Computed values

antipolar orthorhombic (Pbca) Hf0.5Zr0.5O2 with Ba on 6.25% of the cation sites and compensating vacancies on 3.12% of the O sites, clamped to the polar phase's (001) plane at +2% biaxial strain, in its own lowest orientation, one quasi-random Hf15Zr15Ba2O62 cell by r²SCAN+rVV10 -> mean Bader charge of Ba 1.54 e, mean Bader charge of Hf 2.72 e, mean Bader charge of Zr 2.67 e, mean Bader charge of O -1.35 e